GeSi₄ [R3m, no. 160]
functional: PBEsol
unit-cell parameter a: 3.873 Å
length of lattice vector c: 47.41 Å
density: 2.993 g/cm³
average distance from each atom to its closest neighbor: 2.360 Å

calcite-type magnesium carbonate, biaxial ε∥ = +3%, (112̄0) plane
functional: PBE
remark: doubtful
reciprocal of the direction-averaged inverse hole effective mass: 3.172 mₑ

copper aluminum telluride [P3m1, no. 156], under biaxial strain of -3% in the (0001) plane, other dimensions fixed
functional: AM05
remark: without LO-TO splitting
top zone-centre optical mode: 362 cm⁻¹

SnGe₄SeTe₄ [Cm, no. 8], biaxial ε∥ = -1%, (010) plane
functional: HSE06@PBE
calculated smallest direct gap: 0.662 eV